Simulation summary

Mg6Se2STe3 (P31m, trigonal) by DFT-PBEsol => total (electronic + ionic) dielectric constant 7.9
KRhTe2 (potassium rhodium telluride) (P-3m1, trigonal) by DFT-PBEsol => calculated energy band gap 0.46 eV
BaTiNiP2 (I-4m2) by PBEsol+U => calculated gap between the highest occupied and lowest unoccupied levels 0.000 eV
BaAgSeF (P4/nmm), Sr substituting for Ba, 1 in 8 by DFT-r2SCAN => a 4.332 Å, c-axis length 9.466 Å, mean dopant-site bond length (CN = 4) 2.480 Å, volume change per atom -1.194 %
Ca2MgO3 (Immm) by evGW0@r²SCAN => calculated smallest valence-to-conduction band gap at the same k-point 6.502 eV
Al4GeSiO10 (Amm2) by DFT-HSE06 => a 9.253 Å, b 3.551 Å, c-axis length 9.237 Å
MoRu3Si2, (110) film, about 8 Å thick (on the ordered crystal's own axes), with Pt for the outermost Ru by rev-vdW-DF2 => WF 4.96 eV
In6As5P (P31m, trigonal) by PET-OMat-S+D3(BJ) (machine-learned potential) => volume per atom 28.1 Å3/atom
Ti-Sn compound Ti5Sn3 (P6_3/mcm, hexagonal), substitutional arsenic impurity at the tin site, 1 in 12 by PET-MAD-S 1.6 (machine-learned potential) => substitutional energy -1.44 eV
Cd4ZnSTe4 (11-20) (R3m, rhombohedral), 4.4 Å film by DFT (LDA) => calculated smallest valence-to-conduction band gap at the same k-point 2.218 eV
Rh-Pt-Pd-Ga compound RhPtPd2Ga2, thin (110)-oriented layer, about 7 Å thick (on the ordered crystal's own axes), with Al for the outermost Ga by SG4 => DOS within ~0.2 eV of EF 0.577 states/eV per atom
Ruddlesden-Popper K3Ni2F7 by r²SCAN0 (remark: not the ground state) => calculated largest Eg near the Fermi energy 7.431 eV, calculated gap between the highest occupied and lowest unoccupied levels 7.431 eV, largest single-site spin moment (m_max) 1.829 Bohr magnetons
Sc7GaN8 (scandium gallium nitride) (C2/m, monoclinic), substitutional carbon impurity at the nitrogen site (site 2 of 4), 1 in 24 by DFT-r2SCAN => substitutional energy 4.11 eV
B2 NiAl (Pm-3m, cubic), substitutional zinc impurity at the aluminum site, 6.25% Zn by TPSS => DOS within ~0.4 eV of EF 0.450 states/eV per atom
MnTiF6 (manganese titanium fluoride) (Fm-3m, cubic), (001)-oriented surface, 4.0 Å film by DFT-PBEsol => largest single-site spin moment (m_max) 4.221 Bohr magnetons
K4Ru2OCl10 (I4/mmm, tetragonal) by HISS (remark: doubtful: the cells may be in different spin or electronic states, so their differences needn't come from the stated change) => calculated largest Eg near the Fermi energy 2.054 eV, calculated gap between the highest occupied and lowest unoccupied levels 1.709 eV